First-principles data

crystal	space group	functional	result
intermetallic Y₂Ni₂Ga	Immm, No. 71	DFT-r2SCAN	shortest Ni–Ni distance 2.48 angstrom; Ni–Ga nearest-neighbor distance 2.53 angstrom; Y–Ni nearest-neighbor distance 2.85 angstrom
Rb₂ZnSb₂ (rubidium zinc antimonide)	C2/m, No. 12	r2SCAN+rVV10	Zn–Sb nearest-neighbor distance 2.66 angstrom; Rb–Sb nearest-neighbor distance 3.58 angstrom; Rb–Zn nearest-neighbor distance 3.60 angstrom
ScMnSb₂ (scandium manganese antimonide)	P4/nmm, No. 129	DFT-r2SCAN	Mn–Sb nearest-neighbor distance 2.80 angstrom; shortest Sb–Sb distance 2.96 angstrom; Sc–Sb nearest-neighbor distance 3.11 angstrom
MgV₄O₁₀ (magnesium vanadium oxide)	Pm, No. 6	r2SCAN+U	V–O nearest-neighbor distance 1.63 angstrom; Mg–O nearest-neighbor distance 2.04 angstrom
FeCo3P4	Pm	DFT-r2SCAN	Fe–P nearest-neighbor distance 2.17 angstrom; Co–P nearest-neighbor distance 2.18 angstrom
LaSbO₄ (lanthanum orthoantimonate)	C2/c, No. 15	DFT-r2SCAN	Sb–O nearest-neighbor distance 1.92 angstrom; La–O nearest-neighbor distance 2.38 angstrom
CaZn(AsO4)(OH)	P212121	DFT-r2SCAN	H–O nearest-neighbor distance 0.98 angstrom; As–O nearest-neighbor distance 1.69 angstrom; Zn–O nearest-neighbor distance 1.94 angstrom; Ca–O nearest-neighbor distance 2.31 angstrom
La₂PdAs₂ (lanthanum palladium arsenide)	P6₃/mmc, No. 194	r2SCAN+rVV10	Pd–As nearest-neighbor distance 2.53 angstrom; La–As nearest-neighbor distance 3.10 angstrom
intermetallic Sr₂Au₃Sn	Imm2, No. 44	DFT-r2SCAN	Au–Sn nearest-neighbor distance 2.64 angstrom; shortest Au–Au distance 2.71 angstrom; Sr–Au nearest-neighbor distance 3.33 angstrom
YbGa₂H₂ (ytterbium gallium hydride)	P3̄m1, No. 164	DFT-r2SCAN	Ga–H nearest-neighbor distance 1.70 angstrom; Yb–H nearest-neighbor distance 2.46 angstrom
C22H28N2O2S2	C2	r2SCAN+rVV10	C–H nearest-neighbor distance 1.08 angstrom; shortest C–C distance 1.39 angstrom; C–O nearest-neighbor distance 1.41 angstrom; C–N nearest-neighbor distance 1.46 angstrom; C–S nearest-neighbor distance 1.82 angstrom
Cu₂MgMnS₄ (copper magnesium manganese sulfide)	I4̄2m, No. 121	DFT-r2SCAN	Cu–S nearest-neighbor distance 2.28 angstrom; Mn–S nearest-neighbor distance 2.30 angstrom; Mg–S nearest-neighbor distance 2.45 angstrom
Mg₂Ir₅SnB₂ (magnesium iridium tin boride)	P4/mbm, No. 127	DFT-r2SCAN	Ir–B nearest-neighbor distance 2.16 angstrom; Ir–Sn nearest-neighbor distance 2.69 angstrom; Mg–B nearest-neighbor distance 2.74 angstrom
LaSc2Ga3	P4/mmm	DFT-r2SCAN	Sc–Ga nearest-neighbor distance 2.89 angstrom; La–Ga nearest-neighbor distance 3.25 angstrom
C₁₄H₁₃NO₆	P1̄, No. 2	r2SCAN+rVV10	H–O nearest-neighbor distance 0.98 angstrom; C–H nearest-neighbor distance 1.08 angstrom; H–N nearest-neighbor distance 1.08 angstrom; C–O nearest-neighbor distance 1.21 angstrom; shortest C–C distance 1.38 angstrom
Sc₃Zr₃MnAs₂ (scandium zirconium manganese arsenide)	P6̄2m, No. 189	DFT-r2SCAN	Sc–Mn nearest-neighbor distance 2.64 angstrom; Sc–As nearest-neighbor distance 2.81 angstrom; Zr–As nearest-neighbor distance 2.93 angstrom